DFT results

## rhombohedral Ag1 Br2 Cu1 (R3m, no. 160), +2.25% uniaxial strain along [0001], other dimensions held
GGA-PBE results
mean distance to the nearest neighbour: 2.550 Å
shortest distance from Ag to its first shell of neighbours: 2.711 Å
longest distance from Ag to its first shell of neighbours: 2.746 Å

## orthorhombic C1 Na6 Se1 (Pmmm, no. 47), on the lattice of Na6CS
GGA-PBEsol results
mean distance to the nearest neighbour: 2.543 Å
mean distance from the Se site to its 8 nearest neighbours: 2.846 Å

## tetragonal Al2 Co1 Ir1 (P4/mmm, no. 123), on the lattice of CoAgAl2
GGA-PBEsol results
mean distance to the nearest neighbour: 2.596 Å
mean distance from the Ir site to its 12 nearest neighbours: 2.732 Å

## hexagonal Mo1 S8 W3 (P-6m2, no. 187), +1.2% shear strain between [0001] and [11-20]
rVV10 results
mean distance to the nearest neighbour: 2.439 Å
shortest distance from Mo to its first shell of neighbours: 2.435 Å
longest distance from Mo to its first shell of neighbours: 2.436 Å

## In1 Te1, nanosheet, -2% biaxial strain in its plane
GGA-PBE results
mean distance to the nearest neighbour: 2.838 Å
height between the outermost atoms: 5.687 Å
shortest distance from In to its first shell of neighbours: 2.814 Å
longest distance from In to its first shell of neighbours: 2.862 Å

## rhombohedral Al3 Fe1 Sc2 (R-3m, no. 166), on the lattice of Lu2FeAl3
GGA-PBE results
mean distance to the nearest neighbour: 2.801 Å
mean distance from the Sc site to its 16 nearest neighbours: 3.191 Å

## hexagonal Al3 Sc2 Zr2 (P6/mmm, no. 191), on the lattice of Sc2Ta2Al3
GGA-PBEsol results
mean distance to the nearest neighbour: 2.713 Å
mean distance from the Zr site to its 8 nearest neighbours: 2.866 Å

## rhombohedral In3 O6 Sc1 (R3, no. 146), on the lattice of In3GaO6
GGA-PBEsol results
mean distance to the nearest neighbour: 2.072 Å
mean distance from the Sc site to its 6 nearest neighbours: 2.098 Å

## tetragonal Cs3 O8 Ta1 (I-42m, no. 121), on the lattice of Rb3TaO8
r²SCAN results
mean distance to the nearest neighbour: 1.875 Å
mean distance from the Cs site to its first shell of neighbours: 3.056 Å

## dhcp Al (P63/mmc), +0.75% shear strain between [1-100] and [11-20]
GGA-PBE results
mean distance to the nearest neighbour: 2.842 Å
shortest distance from Al to its first shell of neighbours: 2.842 Å
longest distance from Al to its first shell of neighbours: 2.872 Å

## tetragonal Ga1 In1 N4 Sc2 (I-4m2, no. 119), +3% shear strain between [100] and [001]
GGA-PBE results
mean distance to the nearest neighbour: 2.172 Å
shortest distance from In to its first shell of neighbours: 2.265 Å
longest distance from In to its first shell of neighbours: 2.306 Å

## tetragonal N3 Ta1 Zr2 (I4/mmm, no. 139), +4.5% uniaxial strain along [100], other dimensions held
r²SCAN results
mean distance to the nearest neighbour: 2.231 Å
shortest distance from Ta to its first shell of neighbours: 2.242 Å
longest distance from Ta to its first shell of neighbours: 2.314 Å

## tetragonal Be2 Pt1 Ru1 (P4/mmm, no. 123), +2.4% shear strain between [100] and [001]
GGA-PBEsol results
mean distance to the nearest neighbour: 2.380 Å
shortest distance from Be to its first shell of neighbours: 2.367 Å
longest distance from Be to its first shell of neighbours: 2.908 Å

## monoclinic Ag1 Au1 Cu4 Sn4 (Pm, no. 6), on the lattice of Pd4AuAgSn4
DFT-LDA results
mean distance to the nearest neighbour: 2.654 Å
mean distance from the Cu site to its 11 nearest neighbours: 2.818 Å

## rhombohedral C1 Nb2 O1 (R-3m, no. 166), +2% uniaxial strain along [1-100], other dimensions held
GGA-PBEsol results
mean distance to the nearest neighbour: 2.197 Å
shortest distance from Nb to its first shell of neighbours: 2.143 Å
longest distance from Nb to its first shell of neighbours: 2.392 Å

## 10H-ZnS (P63mc), +2.4% uniaxial strain along [0001], other dimensions held
GGA-PBE results
mean distance to the nearest neighbour: 2.371 Å
shortest distance from Zn to its first shell of neighbours: 2.371 Å
longest distance from Zn to its first shell of neighbours: 2.396 Å